Calculated properties

orthorhombic Cu2GeTe3(121)/tetragonal SnO2(101) stack; r2SCAN+rVV10 with HSE06 band edges (remark: this method failed a lab check: a barrier's change between two metals on one substrate); Schottky barrier Φn: -0.12 eV; Schottky barrier Φp: 2.98 eV
Li dissolved in Cu at 800 K; DFT (r2SCAN); Gibbs energy of GB segregation: -0.248 eV; minimum segregation energy: -0.238 eV; excess volume per solute atom: 0.374 Å^3
body-centered tetragonal In(101)/rhombohedral MoS2(0001) stack; r2SCAN+rVV10 with HSE06 band edges (remark: this method failed a lab check: a barrier's change between two metals on one substrate); Schottky barrier Φn: 0.36 eV; Schottky barrier Φp: 1.05 eV
film of c-BN(110) on fcc Al(110); r2SCAN+rVV10 (remark: this method missed its lab check); film's static dielectric constant along the surface normal: 7.14
trigonal Ag2F(10-10)/rhombohedral BaTiO3(11-20) stack; r2SCAN+rVV10 with HSE06 band edges (remark: this method failed a lab check: a barrier's change between two metals on one substrate); Schottky barrier Φn: 1.77 eV; Schottky barrier Φp: 1.89 eV
film of monoclinic TaS3(10-1) on cubic TiN(100); r2SCAN+rVV10; work of separation: 0.81 J m-2; shortest nearest-neighbor distance across the interface: 2.48 angstrom; work function difference (TaS3 minus TiN): 2.06 eV
substitutional Si on the Ga or In site at the In0.5Ga0.5P/GaAs(001) heterointerface, 1.56×10¹⁴ per cm²; DFT (r2SCAN); energy at the Ga site in bulk In0.5Ga0.5P relative to the main interface site: 0.09 eV; energy at the In site in bulk In0.5Ga0.5P relative to the main interface site: -0.13 eV
film of monoclinic TaON(100) on cubic ZrO2(110); r2SCAN+rVV10; work of separation: 1.79 J m-2; shortest nearest-neighbor distance across the interface: 1.79 angstrom; interfacial dipole energy: 0.78 eV
film of tetragonal ZrS(001) on cubic Fe(110); r2SCAN+rVV10; work of separation: 2.29 J m-2; shortest nearest-neighbor distance across the interface: 2.25 angstrom; work function difference (ZrS minus Fe): -1.56 eV
film of orthorhombic VB(010) on hexagonal MoTe2(0001); r2SCAN+rVV10 (remark: this method failed a lab check: work of separation); work of separation: 1.71 J m-2
Cmcm CrB(010) on P-4m2 AlInAs2(001) [zincblende (100)]; r2SCAN+rVV10 (remark: this method failed a lab check: work of separation); work of separation: 2.21 J m-2
diamond(001) covered by BeCu; DFT (r2SCAN); interfacial energy γ: 3.55 J m-2
P63/mmc Zr(0001) on P63mc CdSe(0001)A; r2SCAN+rVV10 (remark: this method failed a lab check: work of separation); work of separation: 2.57 J m-2
Ru3Be/amorphous HfO2 interface; r2SCAN with HSE06 band edges (remark: a learned potential made the glass; doubtful); Schottky barrier Φp: 3.632 eV
Fm-3m BaF2(111) on Fm-3m NiSi2(111); r2SCAN+rVV10 (remark: this method missed its lab check); out-of-plane high-frequency dielectric constant of the film: 2.30
Fm-3m HoAs(100) on Pm-3m FeNi3(100); r2SCAN+rVV10; work of separation: 2.59 J m-2; shortest nearest-neighbor distance across the interface: 2.33 angstrom; work function difference (HoAs minus FeNi3): -0.82 eV
film of cubic LaP(100) on orthorhombic SrN6(001); r2SCAN+rVV10; work of separation: 0.51 J m-2; shortest nearest-neighbor distance across the interface: 2.74 angstrom; interfacial dipole energy: -0.48 eV
Cd2SeTe(110) covered by Ti2Ga3; r2SCAN with HSE06 band edges (remark: this method failed its lab check); Schottky barrier Φn: -0.22 eV; Schottky barrier Φp: 1.32 eV
film of hexagonal WS2(0001) on orthorhombic BaPdS2(110); r2SCAN+rVV10; work of separation: 0.37 J m-2; shortest nearest-neighbor distance across the interface: 3.32 angstrom; interfacial dipole energy: 0.64 eV
P4/nmm LaOCl(001) on Fm-3m Ni(110); r2SCAN+rVV10 (remark: an idealized interface; this method failed its lab check); static (relaxed-ion) inverse interfacial capacitance: -0.5 m²/F; ΔEOT (relaxed ions): -0.2 angstrom
film of hexagonal Zn(0001) on tetragonal Si3Ge(210) [diamond structure (310)]; r2SCAN+rVV10 (remark: this method failed a lab check: work of separation); work of separation: 1.36 J m-2
PbHfO3/PbSn0.75Zr0.25O3 heterostructure, coherently strained to (001)-oriented PrScO3; a dielectric-dependent hybrid with spin–orbit coupling; valence band discontinuity ΔEv (positive if higher in PbHfO3): 0.345 eV; calculated bandgap of PbHfO3: 3.424 eV; calculated bandgap of PbSn0.75Zr0.25O3: 3.399 eV
I-42d MgGeP2(001) on P-4m2 AlGaAs2(001) [zincblende (100)]; r2SCAN+rVV10; shortest nearest-neighbor distance across the interface: 2.33 angstrom
hexagonal SrPd5(0001)/hexagonal MoS2(0001) stack; r2SCAN+rVV10 with HSE06 band edges (remark: this method failed a lab check: a barrier's change between two metals on one substrate); Schottky barrier Φn: 0.51 eV; Schottky barrier Φp: 0.93 eV